Calculated properties

| Formula | Case | Method | Remark | Result |
|---|---|---|---|---|
| clean Cu(111) surface | reaction HfCl4 → HfCl3* + Cl* at a full inhibitor layer of hexafluoroacetylacetone (enol) (bound by Hhfac → C5HO2F6* + ½ H2; 2.7 per nm²), simulation cell cross-section 1.48 nm² | optB88-vdW//r2SCAN+rVV10 | not checked against measurements; the inhibitors move aside, over an unknown barrier | ΔE_rxn (separated reactants → adsorbed products) -1.40 eV |
| clean Ru(0001) surface | reaction [C2H3O2]* + Ru(dmbd)(CO)3 → [C2H3O2]Ru(dmbd)(CO)2* + CO (Ru(dmbd)(CO)3 = tricarbonyl(2,3-dimethylbutadiene)ruthenium) at a full inhibitor layer of acetic acid (bound by AcOH → C2H3O2* + ½ H2; 7.6 per nm²), less one molecule per cell,, simulation cell cross-section 1.57 nm² | optB88-vdW//r2SCAN+rVV10 | not checked against measurements | ΔEr for non-interacting reactants going to non-interacting products 1.31 eV |
| reaction NH3* + F* → NH2* + HF* on the Mo(111) surface | - | optB88-vdW//rev-vdW-DF2 | not checked against measurements | reaction energy relative to isolated adsorbed species, without coadsorbate interactions 0.90 eV |
| amorphous Si3N4 with 4.3 NH2 and 4.3 NH per nm² | reaction N-H* + SiMe2(NMe2)2 → N-SiMe2(NMe2)* + HNMe2 (SiMe2(NMe2)2 = bis(dimethylamino)dimethylsilane), 1.16 nm² cell | rev-vdW-DF2//r2SCAN+rVV10 | not checked against measurements; its edge-sharing tetrahedra may be unusually reactive; one patch of a glass that a learned potential made; the slab has a lower form | ΔE_rxn (separated reactants → adsorbed products) -0.82 eV; ΔEr for non-interacting reactants going to non-interacting products -0.41 eV; energy required to desorb the gaseous product 0.41 eV |
| amorphous SiO2 with 4.1 OH per nm² | reaction [C4H7O2]* + Mo(CO)6 → [C4H7O2]Mo(CO)5* + CO at a full inhibitor layer of butanoic acid (bound by nPrCOOH + OH* → C4H7O2* + H2O; 3.4 per nm²), 1.45 nm² cell | r2SCAN+rVV10 | not checked against measurements; one patch of a glass that a learned potential made; the slab has a lower form | ΔE_rxn (separated reactants → adsorbed products) 0.33 eV |
| reaction CHC(O)O* + O* → CC(O)O* + OH* on the Ir(211) surface | - | RPBE//rev-vdW-DF2 | not checked against measurements | reaction energy relative to isolated adsorbed species, without coadsorbate interactions -0.34 eV |
| clean W(110) surface | reaction HfI4 → HfI4* (between the inhibitors) at a full inhibitor layer of pyridine (bound by pyridine → C5H4N* + ½ H2; 4.7 per nm²), less one molecule per cell,, simulation cell cross-section 1.48 nm² | optB88-vdW//r2SCAN+rVV10 | not checked against measurements; the inhibitors move aside, over an unknown barrier | ΔE_rxn (separated reactants → adsorbed products) -1.37 eV |
| hydroxyl-terminated α-Al2O3(0001), 15.3 bridging OH per nm² | reaction O-AlMe(OiPr)* → O-AlMe(OH)* + MeCH=CH2 (alkene elimination; following O-H* + AlMe2(OiPr) → O-AlMe(OiPr)* + CH4; the grafted Al is bonded to one O and one OH of the surface), periodic surface cell, 1.37 nm² | RPBE//r2SCAN+rVV10 | not checked against measurements | energy of reaction to the separated products 0.22 eV; energy change of reaction up to the adsorbed products 0.39 eV; energy of desorption of the gaseous product -0.17 eV |
| the reaction Rh(Me-amd)(CO)2* + H* → Rh(CO)2* + HMe-amd* on Rh(111) | HMe-amd: N,N'-dimethylacetamidine, Me-amd: N,N'-dimethylacetamidinate | r2SCAN+rVV10//rev-vdW-DF2 | this method puts whole depositions too far uphill; the slab's lower magnetic state isn't used | reaction energy relative to isolated adsorbed species, without coadsorbate interactions -0.04 eV |
| dissociation of adsorbed AlBrCl into adsorbed AlCl and an adsorbed Br atom on Al-terminated γ-TiAl(110) | - | rev-vdW-DF2 | this method puts whole depositions too far uphill | reaction energy relative to isolated adsorbed species, without coadsorbate interactions 0.21 eV |
| the reaction SiF3N(CH3)2* → SiF2N(CH3)2* + F* on Si-terminated NiSi2(111) | - | r2SCAN+rVV10//rev-vdW-DF2 | not checked against measurements | reaction energy relative to isolated adsorbed species, without coadsorbate interactions -0.58 eV |
| Si(100)-(2×1), with one H on each dimer atom | reaction Mo(MeCp)(CO)2(NO) → Mo(MeCp)(CO)(NO)* + CO (Mo(MeCp)(CO)2(NO) = dicarbonyl(methylcyclopentadienyl)(nitrosyl)molybdenum), 1.18 nm² cell | HSE06-D3(BJ)//r2SCAN+rVV10 | not checked against measurements | ΔE_rxn (separated reactants → adsorbed products) -0.01 eV; ΔEr for non-interacting reactants going to non-interacting products 0.13 eV; energy required to desorb the gaseous product 0.14 eV |